Calculated properties

Crystal, Symmetry, System, Functional, Remark, Result, measured
2H-zinc(II) sulfide, -, "(10-10) surface plane, 6.5 Å film", revPBE+D3, -, ionization potential 5.88 eV, ZnS (phase not stated): ionisation energy 7.5 eV
NiFe, #129, "(100) surface plane, 7.5 Å film", DFT-PBE, -, surface energy 2.35 J/m2, -
alpha-Al2O3, R-3c, "(0001) surface, 4.4 Å film", MACE-MPA-0+D3(BJ) (machine-learned potential), -, surface energy 2.16 J/m2, "Al2O3 (R-3c): mean surface energy 1 J/m² (from equilibrium with liquid nickel, sessile drop)"
InGa2AlO6, #146, "neutral Ga on the In site, 40-atom cell, from the pure elements", MACE-MPA-0 (machine-learned potential), -, formation energy -0.64 eV, -
W3MoSSe7, #156, "Re incorporated on the W sublattice (site 3 of 3), 1 in 9", PBE+D3(BJ), doubtful, net spin moment of the cell 0.421 μB; largest spin moment on one atom 0.119 μB, -
Lu2YN3, #71, "(010) surface plane, 7.2 Å film", DFT-HSE06, -, ionization potential 3.66 eV, -
ordered Mg0.8Zn0.2O, #71, "(001) surface plane, 7.5 Å film", DFT-PBE, -, electron affinity 3.13 eV, -
ordered W0.75Mo0.25S2, #25, "neutral Mo on the S site (site 3 of 4), 24-atom cell", rev-vdW-DF2, -, mean outward shift of the defect site's first shell of neighbours -0.049 Å; largest shift of a host atom 0.068 Å, -
AlIn2GaN4, #6, -, DFT-PBE, -, mean distance from In to its 4 nearest neighbours 2.141 Å; mean distance from Al to its 4 nearest neighbours 1.964 Å, -
Bi2InSbTe6, -, "neutral Te-site vacancy (site 5 of 6) in a sheet, 20-atom cell, from the pure elements", DFT-PBE, -, formation energy 1.07 eV, -
copper iron diselenide, #156, "(11-20) surface plane, 3.9 Å film", DFT-PBE, -, spin polarisation near the Fermi level 19.22 %; largest spin moment on one atom 2.691 μB, -
NbMo5, Cmmm, -, DFT-PBEsol, -, lattice constant a 3.148 Å; lattice constant b 4.467 Å; lattice constant c 13.34 Å; density 10.14 g/cm³; mean distance to the nearest neighbour 2.699 Å; shortest distance between two atoms 2.689 Å, -
SnPb2Ge3, I-4m2, "neutral Pb vacancy, 30-atom cell", r²SCAN+SOC, doubtful, density of states within about 0.4 eV of the Fermi level 0.301 states/eV per atom, -
MoSeTe, #160, "ultrathin sheet, 2 layers", optB86b-vdW, doubtful, electron affinity 4.92 eV, -
orthorhombic germanium(II) sulfide, #62, "ultrathin sheet, 2 layers", rev-vdW-DF2, -, mean distance to the nearest neighbour 2.435 Å; height between the outermost atoms 7.907 Å; mean spacing of the layers 5.290 Å, -
TaPbS2, #194, "neutral S-site vacancy, 32-atom cell", DFT-PBE, doubtful, density of states within about 0.4 eV of the Fermi level 0.342 states/eV per atom, -
Ge2BiSbSe5, #8, -, DFT-PBEsol, -, density 6.215 g/cm³; mean distance to the nearest neighbour 2.667 Å; lattice constant a 12.75 Å; lattice constant b 5.686 Å; lattice constant c 9.003 Å; β of the conventional cell 134.5 °, -
antimony tritelluride, #166, "ultrathin sheet, 3 layers", HSE06+D3(BJ), -, calculated band gap 0.41 eV, bulk Sb2Te3 (R-3m): band gap 0.3 eV (300 K)
hcp cobalt metal, #194, "(0001) surface plane, 17.8 Å film", DFT-PBE, -, surface energy 2.14 J/m2, "Co (β (HCP), P63/mmc): mean surface energy 2.1 J/m²"
In2GaP3, P3m1, "neutral P interstitial, 24-atom cell, from the pure elements", DFT-PBE, doubtful: it includes the strain energy of another functional's geometry, formation energy 2.92 eV, -
MoSi2-type Zr2Pd, I4/mmm, -, DFT-r2SCAN, doubtful: it includes the strain energy of another functional's geometry, formation energy -0.50 eV/atom, -
D023 hafnium trialuminide, -, "Sc incorporated on the Hf sublattice, 1 in 10", DFT-r2SCAN, -, substitution energy -0.11 eV, -
AgSi4, #69, "(100) surface plane, 4.9 Å film", SCC-DFTB (tight binding), -, density of states at the Fermi level 0.564 states/eV per atom, -
LuGaB4, #65, -, DFT (LDA), doubtful, density of states within about 0.4 eV of the Fermi level 0.128 states/eV per atom, -